Simulation summary

| crystal | space group | method | DOS within ~0.2 eV of EF [states/eV per atom] |
|---|---|---|---|
| ordered VSe0.5S0.5 | C2/m | DFT (PBEsol) | 0.993 |